First-principles data

Task: estimate the PBEsol+DMFT result for Cu6InO8 [Fm-3m].
Answer: largest lasting moment of a d shell in the paramagnet 0.555 μB and largest instantaneous moment of a d shell 0.902 μB

Task: estimate the PBEsol+DMFT result for N substituting for C in V3SiC [Cmcm] (1 in 6).
Answer: largest lasting moment of a d shell in the paramagnet 0.163 μB and largest instantaneous moment of a d shell 1.830 μB

Q: What does PBEsol+DMFT give for a (10-10) film of TaCrAlC (about 8 Å thick (on the ordered crystal's own axes), with Si for the outermost Al)?
A: The largest lasting moment of a d shell in the paramagnet is 2.419 μB and the largest instantaneous moment of a d shell is 2.978 μB.

Q: What does PBEsol+DMFT give for a neutral V$_{Ti}$ center in NaTi$_{2}$O$_{4}$ [Fd$\bar{3}$m] (28-atom cell)?
A: The largest lasting moment of a d shell in the paramagnet is 0.000 μB and the largest instantaneous moment of a d shell is 1.175 μB.

Q: What does PBEsol+DMFT give for an In$_{Zn}$ center in YRu$_{2}$Zn$_{2}$C [P4/mmm] (25% In)?
A: The largest lasting moment of a d shell in the paramagnet is 0.060 μB and the largest instantaneous moment of a d shell is 1.473 μB.

Q: What does PBEsol+DMFT give for a neutral Te interstitial in BaCuCrTe3 [P21/m] (24-atom cell)?
A: The largest lasting moment of a d shell in the paramagnet is 3.454 μB and the largest instantaneous moment of a d shell is 3.646 μB.

Task: estimate the PBEsol+DMFT result for cubic BaFeO$_{3}$.
Answer: largest lasting moment of a d shell in the paramagnet 3.808 μB and largest instantaneous moment of a d shell 3.964 μB

Task: estimate the PBEsol+DMFT result for Co3AgAl4 [Im-3m].
Answer: largest lasting moment of a d shell in the paramagnet 0.306 μB, largest instantaneous moment of a d shell 1.352 μB and mass enhancement of the quasiparticles 1.608

Q: What does PBEsol+DMFT give for a (100) film of Lu2Ni2In (about 7 Å thick)?
A: The largest lasting moment of a d shell in the paramagnet is 0.045 μB, the largest instantaneous moment of a d shell is 1.002 μB and the mass enhancement of the quasiparticles is 1.095.

Task: estimate the PBEsol+DMFT result for LaFe3Ge2 [P63/mmc].
Answer: largest lasting moment of a d shell in the paramagnet 2.511 μB and largest instantaneous moment of a d shell 2.731 μB

Task: estimate the PBEsol+DMFT result for a Zn$_{Mg}$ center in MgMnSn [P4/nmm] (1 in 8).
Answer: largest lasting moment of a d shell in the paramagnet 3.442 μB and largest instantaneous moment of a d shell 3.595 μB

Q: What does PBEsol+DMFT give for Fe substituting for Mn in MnNi2Zn [P4/mmm] (1 in 8)?
A: The largest lasting moment of a d shell in the paramagnet is 3.498 μB and the largest instantaneous moment of a d shell is 3.641 μB.

Task: estimate the PBEsol+DMFT result for the (11$\bar{2}$0) face of Mn$_{4}$GaC$_{2}$As [P$\bar{6}$m2] (4.4 Å film).
Answer: largest lasting moment of a d shell in the paramagnet 2.451 μB and largest instantaneous moment of a d shell 2.919 μB

Task: estimate the PBEsol+DMFT result for Ni3Si [Pm-3m].
Answer: largest lasting moment of a d shell in the paramagnet 0.074 μB and largest instantaneous moment of a d shell 1.001 μB

Q: What does PBEsol+DMFT give for Ge$_{2}$MnSe$_{4}$ [R$\bar{3}$m]?
A: The largest lasting moment of a d shell in the paramagnet is 3.874 μB and the largest instantaneous moment of a d shell is 4.004 μB.

Task: estimate the PBEsol+DMFT result for WFe$_{2}$Al [P4/mmm].
Answer: largest lasting moment of a d shell in the paramagnet 0.363 μB, largest instantaneous moment of a d shell 1.725 μB and mass enhancement of the quasiparticles 1.494